Relaxed structures from a DFT study of the etch step (*O)SiF(CH3)2 + HF(g) + NH3(g) → *OH + NH3(g) + SiF2(CH3)2(g) (HF breaking the last Si-O back bond, with NH3 as the proton's relay) on α-cristobalite SiO2(101) with 4.9 single silanols per nm²

They can include metastable forms, forms that only their symmetry keeps from distorting, and reference structures, such as a clean host or a free molecule. Many lattices were held, and may come from another functional. Learned potentials proposed many of the starting structures, and made any amorphous part.

A slab (2 C, 2 F, 25 H, 1 N, 64 O and 33 Si atoms), relaxed in r2SCAN+rVV10 with the first 40 atoms held:
127
Lattice="12.8567 0 0 -2.0524 12.6918 0 0 0 27.5" pbc="T T F"
H 7.08 2.814 6
H 3.353 5.987 6
H -0.375 9.16 6
H 8.755 12.333 6
H 1.73 0.184 6.474
H 10.859 3.357 6.474
H 7.132 6.53 6.474
H 3.405 9.703 6.474
O 5.86 1.102 7.332
O 2.133 4.275 7.332
O 11.262 7.448 7.332
O 7.535 10.621 7.332
Si 6.589 2.542 7.355
Si 2.862 5.715 7.355
Si -0.866 8.888 7.355
Si 8.264 12.061 7.355
Si 2.254 0.295 7.843
O 9.267 0.518 7.773
Si 11.383 3.467 7.843
O 5.539 3.691 7.773
Si 7.656 6.64 7.843
O 1.812 6.864 7.773
Si 3.929 9.813 7.843
O 10.941 10.037 7.773
O 0 2.816 7.898
O 9.129 5.989 7.898
O 5.402 9.162 7.898
O 1.675 12.335 7.898
Si 5.232 0.017 8.345
O 2.383 1.84 8.29
Si 1.505 3.19 8.345
O 11.512 5.013 8.29
Si 10.634 6.363 8.345
O 7.785 8.186 8.29
Si 6.907 9.536 8.345
O 4.058 11.358 8.29
O 7.806 2.577 8.414
O 4.078 5.75 8.414
O 0.351 8.923 8.414
O 9.481 12.096 8.414
Si 9.108 1.721 8.849
Si 10.776 11.237 8.845
O 10.409 2.678 8.865
Si 5.378 4.89 8.856
O 6.68 5.847 8.865
Si 1.651 8.067 8.856
O 2.955 9.02 8.866
O -0.776 12.19 8.868
O 5.273 0.647 9.83
O 1.522 3.825 9.829
O 10.658 7.013 9.821
O 6.919 10.161 9.833
O 8.942 1.144 10.347
O 5.19 4.3 10.349
O 10.527 10.64 10.323
O 1.457 7.511 10.362
O 9.188 5.352 11.22
O 1.747 11.688 11.235
Si 4.606 0.399 11.275
O 0.081 2.179 11.279
Si 0.871 3.595 11.283
Si 9.981 6.763 11.258
O 5.496 8.537 11.331
Si 6.269 9.957 11.294
O 3.587 1.616 11.589
O -0.139 4.805 11.627
O 8.962 7.969 11.602
O 5.274 11.185 11.61
Si 11.07 10.838 11.831
Si 9.415 1.379 11.877
Si 5.67 4.515 11.885
Si 1.943 7.719 11.897
O -0.32 10.197 11.973
O 7.147 3.906 12.126
O 3.407 7.086 12.119
O 10.878 0.741 12.157
O 9.551 2.946 12.235
O 5.783 6.082 12.241
O -1.649 12.406 12.197
O 2.059 9.279 12.301
Si 1.191 10.64 12.345
O 5.75 0.416 12.42
Si 12.438 1.091 12.372
O 2.037 3.602 12.405
Si 8.688 4.307 12.362
O 11.137 6.779 12.388
Si 4.948 7.456 12.417
O 7.464 10.003 12.396
Si 3.358 2.725 12.747
Si 8.759 9.097 12.744
O 8.359 0.621 12.83
O 4.627 3.724 12.841
Si -0.385 5.944 12.756
O 0.884 6.938 12.844
O 10.045 10.08 12.833
Si 5.052 12.289 12.78
O 8.914 4.995 13.823
O 1.268 11.374 13.79
O -0.185 1.664 13.884
O 5.1 8.036 13.921
H 8.232 11.885 14.074
H 0.743 1.71 14.165
O 3 1.979 14.152
H 9.815 4.937 14.173
O -0.753 5.262 14.19
O 8.427 8.416 14.186
O 4.913 11.548 14.183
H 3.358 1.089 14.277
H 8.749 7.52 14.344
H 5.991 8.194 14.254
H -0.193 4.552 14.517
H 1.825 10.942 14.465
H 11.246 0.107 15.026
N 8.465 12.089 15.042
H 8.864 11.246 15.443
F 3.063 10.348 15.456
Si 4.386 11.296 15.709
H 7.257 12.563 15.73
H 5.889 0.991 15.861
H 6.442 10.021 16.061
F 8.459 0.193 16.192
C 5.704 0.114 16.487
H 4.625 0.003 16.634
C 5.529 10.183 16.641
H 5.06 9.213 16.82
H 6.164 0.323 17.454
H 5.826 10.62 17.595

A slab (2 C, 2 F, 25 H, 1 N, 64 O and 33 Si atoms), relaxed in r2SCAN+rVV10 with the first 40 atoms held:
127
Lattice="12.8567 0 0 -2.0524 12.6918 0 0 0 27.5" pbc="T T F"
H 7.08 2.814 6
H 3.353 5.987 6
H -0.375 9.16 6
H 8.755 12.333 6
H 1.73 0.184 6.474
H 10.859 3.357 6.474
H 7.132 6.53 6.474
H 3.405 9.703 6.474
O 5.86 1.102 7.332
O 2.133 4.275 7.332
O 11.262 7.448 7.332
O 7.535 10.621 7.332
Si 6.589 2.542 7.355
Si 2.862 5.715 7.355
Si -0.866 8.888 7.355
Si 8.264 12.061 7.355
Si 2.254 0.295 7.843
O 9.267 0.518 7.773
Si 11.383 3.467 7.843
O 5.539 3.691 7.773
Si 7.656 6.64 7.843
O 1.812 6.864 7.773
Si 3.929 9.813 7.843
O 10.941 10.037 7.773
O 0 2.816 7.898
O 9.129 5.989 7.898
O 5.402 9.162 7.898
O 1.675 12.335 7.898
Si 5.232 0.017 8.345
O 2.383 1.84 8.29
Si 1.505 3.19 8.345
O 11.512 5.013 8.29
Si 10.634 6.363 8.345
O 7.785 8.186 8.29
Si 6.907 9.536 8.345
O 4.058 11.358 8.29
O 7.806 2.577 8.414
O 4.078 5.75 8.414
O 0.351 8.923 8.414
O 9.481 12.096 8.414
Si 9.107 1.723 8.843
Si 10.778 11.236 8.842
O 10.41 2.677 8.866
Si 5.378 4.89 8.858
O 6.681 5.848 8.866
Si 1.65 8.067 8.855
O 2.958 9.016 8.865
O -0.778 12.194 8.868
O 5.278 0.656 9.826
O 1.514 3.814 9.836
O 10.656 7.015 9.822
O 6.928 10.153 9.835
O 8.929 1.139 10.337
O 10.552 10.625 10.32
O 5.197 4.307 10.354
O 1.44 7.512 10.356
O 9.207 5.359 11.24
O 1.784 11.681 11.231
Si 4.624 0.4 11.278
O 0.076 2.21 11.346
Si 0.889 3.613 11.305
Si 10.001 6.767 11.269
Si 6.298 9.97 11.307
O 5.56 8.539 11.401
O 3.598 1.61 11.6
O -0.112 4.831 11.645
O 8.987 7.976 11.631
O 5.299 11.195 11.604
Si -1.734 10.843 11.816
Si 9.42 1.372 11.855
Si 5.687 4.51 11.889
Si 1.971 7.724 11.876
O 3.431 7.061 12.032
O -0.274 10.203 11.98
O 10.877 0.703 12.115
O 7.168 3.898 12.112
O -1.615 12.418 12.149
O 9.577 2.937 12.216
O 5.803 6.073 12.264
O 2.109 9.278 12.28
O 5.777 0.427 12.415
Si 12.431 1.068 12.369
O 2.067 3.614 12.411
Si 8.707 4.294 12.364
O 11.163 6.79 12.394
Si 4.948 7.438 12.431
O 7.518 10.057 12.389
Si 1.242 10.642 12.364
Si 8.801 9.129 12.744
O 8.386 0.618 12.834
Si 3.377 2.721 12.759
O 4.655 3.71 12.848
Si -0.349 5.976 12.77
O 10.087 10.115 12.837
Si 5.064 12.283 12.792
O 0.926 6.958 12.852
O 8.927 4.952 13.838
O 1.307 11.369 13.799
H 8.015 11.789 13.843
O 12.569 1.527 13.932
O 4.967 7.974 13.953
O 3.011 1.988 14.167
H 9.824 4.893 14.196
O -0.707 5.321 14.219
O 8.478 8.518 14.217
O 4.963 11.532 14.179
H 3.389 1.111 14.317
H 0.621 1.625 14.253
H 5.769 8.352 14.327
H 8.774 7.622 14.414
H 1.982 11.075 14.468
H -0.017 4.851 14.693
H 10.981 0.056 14.833
N 8.273 11.964 14.816
H 8.733 11.132 15.182
H 7.353 12.184 15.388
F 3.089 10.706 15.501
H 5.944 1.207 15.848
Si 4.579 11.534 15.812
F 6.185 12.443 16.097
H 6.268 9.813 16.361
C 5.778 0.351 16.512
H 4.703 0.21 16.64
H 4.643 9.236 16.79
C 5.299 10.108 16.781
H 6.214 0.63 17.475
H 5.498 10.412 17.813

A slab (2 C, 2 F, 25 H, 1 N, 64 O and 33 Si atoms), relaxed in r2SCAN+rVV10 with the first 40 atoms held:
127
Lattice="12.8567 0 0 -2.0524 12.6918 0 0 0 27.5" pbc="T T F"
H 7.08 2.814 6
H 3.353 5.987 6
H -0.375 9.16 6
H 8.755 12.333 6
H 1.73 0.184 6.474
H 10.859 3.357 6.474
H 7.132 6.53 6.474
H 3.405 9.703 6.474
O 5.86 1.102 7.332
O 2.133 4.275 7.332
O 11.262 7.448 7.332
O 7.535 10.621 7.332
Si 6.589 2.542 7.355
Si 2.862 5.715 7.355
Si -0.866 8.888 7.355
Si 8.264 12.061 7.355
Si 2.254 0.295 7.843
O 9.267 0.518 7.773
Si 11.383 3.467 7.843
O 5.539 3.691 7.773
Si 7.656 6.64 7.843
O 1.812 6.864 7.773
Si 3.929 9.813 7.843
O 10.941 10.037 7.773
O 0 2.816 7.898
O 9.129 5.989 7.898
O 5.402 9.162 7.898
O 1.675 12.335 7.898
Si 5.232 0.017 8.345
O 2.383 1.84 8.29
Si 1.505 3.19 8.345
O 11.512 5.013 8.29
Si 10.634 6.363 8.345
O 7.785 8.186 8.29
Si 6.907 9.536 8.345
O 4.058 11.358 8.29
O 7.806 2.577 8.414
O 4.078 5.75 8.414
O 0.351 8.923 8.414
O 9.481 12.096 8.414
Si 1.644 8.064 8.848
Si 10.779 11.24 8.844
Si 9.11 1.721 8.856
O 10.409 2.68 8.864
Si 5.378 4.89 8.853
O 6.677 5.854 8.867
O 2.957 9.011 8.87
O -0.771 12.188 8.869
O 5.231 0.641 9.826
O 1.576 3.855 9.811
O 10.702 7.023 9.813
O 6.886 10.115 9.866
O 5.209 4.3 10.349
O 1.395 7.475 10.331
O 10.532 10.665 10.33
O 8.967 1.158 10.366
O 0.252 2.092 11.194
O 9.247 5.332 11.171
Si 4.708 0.416 11.336
Si 0.958 3.545 11.262
Si 10.056 6.729 11.252
Si 6.351 9.958 11.381
O 5.536 8.565 11.535
O 1.992 11.641 11.462
O -0.127 4.691 11.615
O 9.037 7.926 11.62
O 3.638 1.573 11.694
Si 1.939 7.621 11.844
O -0.206 10.169 11.799
Si -1.674 10.825 11.804
O 5.394 11.181 11.794
Si 9.534 1.39 11.872
Si 5.726 4.487 11.872
O 3.415 6.953 11.925
O 11.007 0.765 12.065
O 7.214 3.896 12.078
O 9.647 2.963 12.232
O -1.541 12.373 12.237
O 5.978 0.596 12.312
Si 12.564 1.075 12.339
Si 8.752 4.301 12.325
O 5.826 6.059 12.258
O 2.105 9.155 12.302
O 2.117 3.604 12.385
O 11.212 6.709 12.381
Si 4.899 7.367 12.393
O 7.599 9.965 12.425
Si 1.255 10.539 12.404
Si 8.915 9.075 12.744
Si 3.417 2.731 12.811
Si -0.341 5.823 12.752
O 0.946 6.803 12.832
O 10.206 10.03 12.825
Si 5.162 12.404 12.846
O 8.536 0.645 12.891
O 4.708 3.716 12.857
O -0.068 1.769 13.798
O 8.947 5.033 13.775
O 1.076 11.026 13.916
O 4.855 7.848 13.972
H 0.832 1.71 14.156
H 9.832 4.943 14.159
O -0.693 5.113 14.175
H 8.766 7.419 14.249
O 8.682 8.382 14.211
O 3.061 2.106 14.257
H -0.362 4.214 14.302
H 1.696 11.68 14.311
O 4.9 11.81 14.314
H 4.249 7.337 14.519
H 3.68 1.424 14.602
H 6.278 10.549 14.748
F 4.741 0.13 14.837
H 5.787 8.995 15.011
H 7.407 9.331 15.173
H 6.422 2.055 15.33
N 6.463 9.712 15.322
Si 4.214 12.325 15.792
H 2.824 10.288 15.899
C 6.458 1.435 16.232
H 6.285 10.044 16.274
C 3.136 11.042 16.631
F 5.626 11.821 16.633
H 7.389 1.632 16.764
H 5.623 1.76 16.861
H 2.211 11.486 17.009
H 3.641 10.541 17.459

A slab (2 C, 2 F, 25 H, 1 N, 64 O and 33 Si atoms), relaxed in r2SCAN+rVV10 with the first 40 atoms held:
127
Lattice="12.8567 0 0 -2.0524 12.6918 0 0 0 27.5" pbc="T T F"
H 7.08 2.814 6
H 3.353 5.987 6
H -0.375 9.16 6
H 8.755 12.333 6
H 1.73 0.184 6.474
H 10.859 3.357 6.474
H 7.132 6.53 6.474
H 3.405 9.703 6.474
O 5.86 1.102 7.332
O 2.133 4.275 7.332
O 11.262 7.448 7.332
O 7.535 10.621 7.332
Si 6.589 2.542 7.355
Si 2.862 5.715 7.355
Si -0.866 8.888 7.355
Si 8.264 12.061 7.355
Si 2.254 0.295 7.843
O 9.267 0.518 7.773
Si 11.383 3.467 7.843
O 5.539 3.691 7.773
Si 7.656 6.64 7.843
O 1.812 6.864 7.773
Si 3.929 9.813 7.843
O 10.941 10.037 7.773
O 0 2.816 7.898
O 9.129 5.989 7.898
O 5.402 9.162 7.898
O 1.675 12.335 7.898
Si 5.232 0.017 8.345
O 2.383 1.84 8.29
Si 1.505 3.19 8.345
O 11.512 5.013 8.29
Si 10.634 6.363 8.345
O 7.785 8.186 8.29
Si 6.907 9.536 8.345
O 4.058 11.358 8.29
O 7.806 2.577 8.414
O 4.078 5.75 8.414
O 0.351 8.923 8.414
O 9.481 12.096 8.414
Si 1.646 8.064 8.849
Si 9.107 1.72 8.853
O 10.409 2.677 8.864
Si 5.378 4.892 8.852
O 6.681 5.848 8.867
O 2.955 9.014 8.868
Si 10.782 11.239 8.853
O -0.773 12.196 8.865
O 5.24 0.664 9.822
O 1.547 3.846 9.814
O 10.661 7.006 9.823
O 6.913 10.146 9.842
O 5.189 4.31 10.349
O 1.404 7.473 10.332
O 8.932 1.155 10.357
O 10.601 10.668 10.353
O 0.119 2.146 11.203
Si 0.879 3.575 11.249
O 9.203 5.344 11.232
Si 4.619 0.403 11.286
Si 9.999 6.755 11.267
Si 6.289 9.945 11.318
O 1.83 11.651 11.28
O 5.493 8.531 11.355
O 3.571 1.586 11.644
O -0.164 4.76 11.584
O 8.99 7.964 11.619
O 5.294 11.167 11.651
Si 9.428 1.367 11.885
Si 5.671 4.515 11.881
Si 1.921 7.648 11.853
Si -1.743 10.873 11.878
O 3.388 6.989 12.005
O 10.905 0.762 12.122
O 7.146 3.908 12.126
O -0.274 10.248 12.093
O 9.541 2.937 12.267
O 5.776 6.077 12.278
O 2.079 9.201 12.257
O -1.624 12.438 12.263
O 5.8 0.474 12.38
Si 12.455 1.125 12.356
O 2.035 3.606 12.378
Si 8.688 4.303 12.368
O 11.162 6.752 12.392
Si 4.899 7.432 12.375
O 7.484 9.959 12.411
Si 1.273 10.6 12.39
Si -0.383 5.873 12.742
Si 3.345 2.737 12.762
O 4.633 3.721 12.84
O 0.896 6.861 12.834
Si 8.807 9.096 12.766
O 10.068 10.103 12.839
Si 5.051 12.294 12.803
O 8.395 0.595 12.853
O -0.169 1.84 13.808
O 8.883 4.998 13.835
O 5.01 8.081 13.864
O 1.437 11.227 13.874
H 0.739 1.792 14.146
O 2.968 2.105 14.211
H -0.434 4.208 14.233
H 9.797 5.023 14.157
O -0.721 5.128 14.152
H 8.536 7.438 14.235
O 8.608 8.4 14.223
H 2.331 11.374 14.215
O 4.705 11.677 14.237
H 4.439 7.726 14.549
H 3.507 1.393 14.585
H 7.468 1.757 14.798
H 5.41 11.153 14.77
H 6.149 2.926 14.892
H 6.85 9.532 15.185
C 6.821 2.301 15.489
F 4.683 0.475 15.718
N 6.493 10.363 15.65
H 7.292 10.937 15.898
H 7.448 2.968 16.088
H 6.056 10.076 16.52
Si 5.867 1.166 16.567
F 4.728 12.659 17.093
H 4.391 2.751 17.72
C 5.068 1.95 18.03
H 4.487 1.217 18.596
H 5.815 2.381 18.702

A slab (2 C, 2 F, 25 H, 1 N, 64 O and 33 Si atoms), relaxed in r2SCAN+rVV10 with the first 40 atoms held:
127
Lattice="12.8567 0 0 -2.0524 12.6918 0 0 0 27.5" pbc="T T F"
H 7.08 2.814 6
H 3.353 5.987 6
H -0.375 9.16 6
H 8.755 12.333 6
H 1.73 0.184 6.474
H 10.859 3.357 6.474
H 7.132 6.53 6.474
H 3.405 9.703 6.474
O 5.86 1.102 7.332
O 2.133 4.275 7.332
O 11.262 7.448 7.332
O 7.535 10.621 7.332
Si 6.589 2.542 7.355
Si 2.862 5.715 7.355
Si -0.866 8.888 7.355
Si 8.264 12.061 7.355
Si 2.254 0.295 7.843
O 9.267 0.518 7.773
Si 11.383 3.467 7.843
O 5.539 3.691 7.773
Si 7.656 6.64 7.843
O 1.812 6.864 7.773
Si 3.929 9.813 7.843
O 10.941 10.037 7.773
O 0 2.816 7.898
O 9.129 5.989 7.898
O 5.402 9.162 7.898
O 1.675 12.335 7.898
Si 5.232 0.017 8.345
O 2.383 1.84 8.29
Si 1.505 3.19 8.345
O 11.512 5.013 8.29
Si 10.634 6.363 8.345
O 7.785 8.186 8.29
Si 6.907 9.536 8.345
O 4.058 11.358 8.29
O 7.806 2.577 8.414
O 4.078 5.75 8.414
O 0.351 8.923 8.414
O 9.481 12.096 8.414
Si 9.107 1.723 8.843
Si 10.776 11.236 8.848
O 10.41 2.675 8.867
Si 5.376 4.889 8.854
O 6.68 5.845 8.866
Si 1.653 8.068 8.859
O 2.956 9.023 8.864
O -0.775 12.189 8.868
O 5.288 0.65 9.826
O 1.514 3.824 9.832
O 10.669 7 9.823
O 6.92 10.17 9.831
O 8.921 1.143 10.34
O 5.166 4.291 10.34
O 10.532 10.647 10.331
O 1.48 7.53 10.374
O 1.767 11.667 11.207
Si 4.613 0.385 11.262
O 0.1 2.181 11.305
Si 0.887 3.603 11.3
O 9.209 5.359 11.264
Si 10.016 6.761 11.274
O 5.541 8.496 11.305
Si 6.296 9.925 11.297
O 3.587 1.588 11.583
O 9.002 7.977 11.597
O 5.276 11.131 11.646
O -0.116 4.812 11.657
Si 11.073 10.838 11.843
Si 9.421 1.375 11.855
Si 5.683 4.477 11.866
Si 1.972 7.726 11.91
O 7.16 3.848 12.042
O -0.311 10.201 11.975
O 10.876 0.72 12.115
O 3.442 7.106 12.128
O 5.803 6.04 12.241
O -1.641 12.407 12.209
O 9.551 2.928 12.259
O 2.073 9.288 12.336
Si 1.199 10.644 12.333
O 5.763 0.391 12.406
Si 12.429 1.083 12.366
O 2.073 3.588 12.399
Si 8.682 4.296 12.369
O 11.18 6.785 12.391
Si 4.995 7.43 12.409
O 7.482 9.979 12.398
Si 3.378 2.697 12.748
O 8.375 0.608 12.828
O 4.659 3.682 12.839
Si -0.345 5.953 12.798
Si 8.781 9.085 12.756
Si 5.065 12.276 12.765
O 0.929 6.942 12.857
O 10.061 10.077 12.852
O 1.274 11.446 13.749
O 8.904 4.994 13.813
O 12.565 1.65 13.892
O 5.201 8.029 13.901
H 3.201 0.966 14.136
H 0.583 1.937 14.189
O 3.068 1.927 14.15
H 6.118 8.143 14.188
O 8.437 8.354 14.171
O 4.941 11.607 14.221
O -0.545 5.304 14.266
H 8.771 7.455 14.293
H 11.409 5.04 14.477
H 1.765 11.062 14.49
H 8.804 4.386 14.596
H 9.518 0.621 14.745
H 10.954 1.393 14.989
N 10.028 1.221 15.391
H 5.406 1.2 15.593
H 9.355 2.358 15.567
F 8.778 3.281 15.711
F 3.001 10.916 15.799
Si 4.423 11.692 15.761
H 7.05 1.368 16.197
C 6.152 0.744 16.253
H 10.154 0.719 16.264
H 5.627 9.693 16.458
C 5.576 10.723 16.82
H 6.589 11.135 16.792
H 5.769 0.803 17.276
H 5.248 10.703 17.862

A slab (2 C, 2 F, 25 H, 1 N, 64 O and 33 Si atoms), relaxed in r2SCAN+rVV10 with the first 40 atoms held:
127
Lattice="12.8567 0 0 -2.0524 12.6918 0 0 0 27.5" pbc="T T F"
H 7.08 2.814 6
H 3.353 5.987 6
H -0.375 9.16 6
H 8.755 12.333 6
H 1.73 0.184 6.474
H 10.859 3.357 6.474
H 7.132 6.53 6.474
H 3.405 9.703 6.474
O 5.86 1.102 7.332
O 2.133 4.275 7.332
O 11.262 7.448 7.332
O 7.535 10.621 7.332
Si 6.589 2.542 7.355
Si 2.862 5.715 7.355
Si -0.866 8.888 7.355
Si 8.264 12.061 7.355
Si 2.254 0.295 7.843
O 9.267 0.518 7.773
Si 11.383 3.467 7.843
O 5.539 3.691 7.773
Si 7.656 6.64 7.843
O 1.812 6.864 7.773
Si 3.929 9.813 7.843
O 10.941 10.037 7.773
O 0 2.816 7.898
O 9.129 5.989 7.898
O 5.402 9.162 7.898
O 1.675 12.335 7.898
Si 5.232 0.017 8.345
O 2.383 1.84 8.29
Si 1.505 3.19 8.345
O 11.512 5.013 8.29
Si 10.634 6.363 8.345
O 7.785 8.186 8.29
Si 6.907 9.536 8.345
O 4.058 11.358 8.29
O 7.806 2.577 8.414
O 4.078 5.75 8.414
O 0.351 8.923 8.414
O 9.481 12.096 8.414
Si 9.109 1.726 8.848
Si 5.372 4.89 8.85
Si 10.775 11.233 8.847
O 10.415 2.672 8.866
O 6.679 5.842 8.866
Si 1.652 8.065 8.852
O 2.951 9.027 8.864
O -0.775 12.187 8.87
O 5.275 0.63 9.839
O 1.513 3.826 9.829
O 10.709 7.001 9.822
O 6.925 10.169 9.831
O 5.129 4.291 10.328
O 1.476 7.49 10.348
O 10.527 10.628 10.324
O 8.936 1.187 10.366
O 9.246 5.304 11.162
Si 4.648 0.4 11.302
O 0.194 2.138 11.327
Si 0.913 3.597 11.307
Si 10.046 6.71 11.262
O 5.512 8.523 11.306
Si 6.317 9.924 11.304
O 1.794 11.687 11.319
O 3.633 1.606 11.639
O 9.011 7.912 11.58
O -0.127 4.763 11.683
O 5.341 11.164 11.667
Si 5.698 4.49 11.831
Si 11.073 10.782 11.836
Si 9.449 1.42 11.878
O 7.17 3.84 11.931
Si 1.973 7.675 11.879
O -0.302 10.151 11.949
O 10.909 0.771 12.125
O 3.447 7.054 12.09
O 5.84 6.056 12.19
O -1.649 12.346 12.223
O 9.555 2.964 12.341
Si 8.662 4.33 12.324
O 2.091 9.243 12.282
Si 1.204 10.585 12.337
O 5.82 0.418 12.422
Si 12.477 1.053 12.374
O 2.119 3.637 12.383
O 11.171 6.703 12.419
Si 4.989 7.418 12.382
O 7.511 9.925 12.394
Si 3.41 2.752 12.764
Si -0.335 5.898 12.844
O 0.922 6.922 12.83
Si 8.795 9.006 12.751
O 10.082 9.997 12.846
Si 5.12 12.299 12.79
O 8.419 0.649 12.87
O 4.706 3.715 12.853
O 8.697 5.124 13.724
O 1.274 11.284 13.819
O -0.213 1.592 13.911
O 5.161 7.986 13.892
H 0.665 1.893 14.19
O 3.041 2.043 14.188
H 8.657 7.3 14.176
H 6.068 8.097 14.205
O 8.461 8.251 14.152
O 4.976 11.622 14.238
H 3.402 1.161 14.335
O -0.414 5.285 14.314
H 9.318 4.79 14.449
H 0.977 10.734 14.55
H 11.626 4.897 14.711
H 9.448 1.435 14.753
H 11.104 1.533 14.956
N 10.191 1.792 15.355
H 10.189 2.915 15.403
F 10.309 4.256 15.396
H 5.468 1.118 15.724
Si 4.818 11.795 15.844
H 2.432 12.355 15.953
H 4.139 9.466 16.156
C 5.412 0.16 16.251
H 10.065 1.367 16.268
F 6.123 12.621 16.331
H 5.85 9.685 16.507
C 4.861 10.135 16.632
H 5.355 0.372 17.322
H 4.643 10.182 17.702

A slab (2 C, 2 F, 25 H, 1 N, 64 O and 33 Si atoms), relaxed in r2SCAN+rVV10 with the first 40 atoms held:
127
Lattice="12.8567 0 0 -2.0524 12.6918 0 0 0 27.5" pbc="T T F"
H 7.08 2.814 6
H 3.353 5.987 6
H -0.375 9.16 6
H 8.755 12.333 6
H 1.73 0.184 6.474
H 10.859 3.357 6.474
H 7.132 6.53 6.474
H 3.405 9.703 6.474
O 5.86 1.102 7.332
O 2.133 4.275 7.332
O 11.262 7.448 7.332
O 7.535 10.621 7.332
Si 6.589 2.542 7.355
Si 2.862 5.715 7.355
Si -0.866 8.888 7.355
Si 8.264 12.061 7.355
Si 2.254 0.295 7.843
O 9.267 0.518 7.773
Si 11.383 3.467 7.843
O 5.539 3.691 7.773
Si 7.656 6.64 7.843
O 1.812 6.864 7.773
Si 3.929 9.813 7.843
O 10.941 10.037 7.773
O 0 2.816 7.898
O 9.129 5.989 7.898
O 5.402 9.162 7.898
O 1.675 12.335 7.898
Si 5.232 0.017 8.345
O 2.383 1.84 8.29
Si 1.505 3.19 8.345
O 11.512 5.013 8.29
Si 10.634 6.363 8.345
O 7.785 8.186 8.29
Si 6.907 9.536 8.345
O 4.058 11.358 8.29
O 7.806 2.577 8.414
O 4.078 5.75 8.414
O 0.351 8.923 8.414
O 9.481 12.096 8.414
Si 9.109 1.72 8.846
Si 10.776 11.237 8.842
O 10.409 2.677 8.866
Si 5.377 4.894 8.857
O 6.683 5.845 8.864
Si 1.649 8.064 8.856
O 2.953 9.022 8.865
O -0.773 12.189 8.868
O 5.245 0.644 9.832
O 1.55 3.837 9.822
O 10.675 6.984 9.831
O 6.927 10.17 9.831
O 8.956 1.121 10.344
O 10.52 10.653 10.321
O 5.183 4.33 10.358
O 1.448 7.497 10.353
O 0.13 2.173 11.245
Si 4.643 0.424 11.308
Si 0.905 3.595 11.274
Si 10.057 6.785 11.304
Si 6.336 9.94 11.312
O 9.245 5.39 11.351
O 5.571 8.525 11.36
O 1.85 11.685 11.387
O -0.119 4.787 11.627
O 9.084 8.031 11.612
O 3.62 1.618 11.665
O 5.322 11.158 11.658
Si 9.491 1.374 11.848
Si -1.734 10.851 11.804
Si 5.714 4.536 11.88
Si 1.994 7.676 11.872
O -0.283 10.157 11.872
O 7.177 3.871 12.044
O 3.467 7.044 12.006
O 10.949 0.73 12.128
O 9.589 2.936 12.198
O -1.552 12.418 12.16
Si 12.512 1.086 12.346
O 5.839 6.088 12.288
O 2.097 9.235 12.291
O 5.86 0.497 12.381
O 2.063 3.598 12.404
Si 8.698 4.279 12.399
O 11.241 6.805 12.404
Si 4.975 7.454 12.434
O 7.536 10.002 12.397
Si 1.195 10.573 12.373
Si 3.4 2.774 12.784
Si -0.316 5.92 12.776
Si 8.85 9.118 12.783
Si 5.114 12.319 12.755
O 8.479 0.585 12.852
O 4.681 3.749 12.853
O 0.979 6.881 12.85
O 10.1 10.168 12.857
O -0.123 1.669 13.855
O 8.77 4.784 13.931
O 4.958 8.045 13.925
O 1.04 11.125 13.884
H 0.793 1.667 14.17
O 3.053 2.118 14.234
O -0.651 5.226 14.205
H 9.573 5.209 14.25
O 8.683 8.413 14.212
O 4.919 11.677 14.217
H 7.593 12.212 14.224
H 5.632 8.615 14.344
H 1.676 11.721 14.294
H -0.264 4.365 14.39
H 8.944 11.311 14.506
H 3.737 1.615 14.692
H 7.918 8.702 14.762
N 8.049 11.599 14.903
H 7.355 10.64 15.126
F 4.906 0.005 15.365
H 2.975 9.625 15.363
F 6.696 9.619 15.351
Si 4.162 11.744 15.653
H 8.233 12.135 15.746
C 3.525 10.109 16.175
H 4.359 9.456 16.442
H 7.622 0.904 16.457
C 5.195 12.657 16.877
H 2.858 10.203 17.036
H 6.044 12.04 17.184
H 6.676 0.204 17.778
